{"formula": "GeSiO₄", "sg": "P2₁", "case": "-1% biaxial strain in the (001) plane", "xc": "DFT (PBEsol)", "longest distance from Ge to its first shell of neighbours [Å]": 1.756, "strain normal to the (001) plane [%]": 0.115}
{"formula": "SnSi5Ge6", "sg": "Pmm2", "case": "-0.75% uniaxial strain along [010]", "xc": "DFT (PBEsol)", "longest distance from Ge to its first shell of neighbours [Å]": 2.604, "mean transverse strain [%]": 0.157}
{"formula": "Ge₂Sb₂Te₅", "sg": "Cm", "case": "-2.4% uniaxial strain along [010]", "xc": "DFT (PBEsol)", "longest distance from Ge to its first shell of neighbours [Å]": 3.184, "mean transverse strain [%]": 0.169}
{"formula": "Ge₈SSe₇", "sg": "Pm", "case": "-3% biaxial strain in the (001) plane", "xc": "rev-vdW-DF2", "longest distance from Ge to its first shell of neighbours [Å]": 2.614, "strain normal to the (001) plane [%]": 0.864}
{"formula": "Pt₂NiGe₂ (platinum nickel germanide)", "sg": "Amm2", "case": "+0.5% uniaxial strain along [100]", "xc": "DFT (PBE)", "longest distance from Ge to its first shell of neighbours [Å]": 2.736, "mean transverse strain [%]": -0.256}
{"formula": "GeSi3O8", "sg": "C2", "case": "+1.6% biaxial strain in the (001) plane", "xc": "DFT (PBEsol)", "longest distance from Ge to its first shell of neighbours [Å]": 1.744, "strain normal to the (001) plane [%]": 0.239}
{"formula": "Ni₄SiGe₃", "sg": "Pm", "case": "+0.5% uniaxial strain along [100]", "xc": "DFT (PBE)", "longest distance from Ge to its first shell of neighbours [Å]": 2.843, "mean transverse strain [%]": -0.174}
{"formula": "Ge₃SO₆", "sg": "Cmcm", "case": "at 4 GPa", "xc": "rev-vdW-DF2", "longest distance from Ge to its first shell of neighbours [Å]": 2.236, "change in volume [%]": -8.206}